r²SCAN+rVV10 run on Bi4Pb3Pd3 (space group Fmmm, #69), (103) slab finished: specific surface energy = 0.60 J m⁻²
DFT (r2SCAN) run on Ra3Sn2Te6 (space group R-3c, #167), (0001) slab finished: specific surface energy = 0.24 J m⁻²
r²SCAN+U run on Al3O6V (space group R3, #146), (01-12) slab finished: specific surface energy = 1.68 J m⁻²
r²SCAN+rVV10 run on HoLi2Te4Y (space group P2/m, #10), (001) slab finished: specific surface energy = 0.51 J m⁻²
DFT (PBEsol) run on ThTaN3 (space group Pnma), (011) surface finished: specific surface energy = 1.17 J m⁻²
DFT (r2SCAN) run on B4Hf2N4Zr5 (space group P63/mmc, #194), (10-18) slab finished: specific surface energy = 2.43 J m⁻²
DFT (r2SCAN) run on hexagonal Laves phase Ir3Mg2Si, (10-11) slab finished: specific surface energy = 1.73 J m⁻²
DFT (r2SCAN) run on La2RuPdGe2 (space group P-4m2), (001) surface finished: specific surface energy = 0.45 J m⁻²
DFT (r2SCAN) run on LuNO2Si (space group C2/c, #15), (10-1) slab finished: specific surface energy = 1.19 J m⁻²
DFT (r2SCAN) run on CaCu4Pd (space group F-43m, #216), (110) slab finished: specific surface energy = 1.35 J m⁻²
DFT (r2SCAN) run on ordered ZrW1.25Mo0.75 (space group R-3m, #166), (01-18) slab finished: specific surface energy = 3.06 J m⁻²
DFT (r2SCAN) run on In2GaN3 (space group P61), (10-10) surface finished: specific surface energy = 1.61 J m⁻²